Simulation summary

ZnAgCu₅O₈ (No. 71) by PBEsol+DMFT → largest local d moment surviving at long times in the paramagnet 0.428 μ_B, highest instantaneous on-site magnetic moment of the d electrons 0.871 μ_B, QP mass enhancement 3.218
Li6FeCl8 (Fm-3m) by PBEsol+DMFT → largest local d moment surviving at long times in the paramagnet 3.867 μ_B, highest instantaneous on-site magnetic moment of the d electrons 3.884 μ_B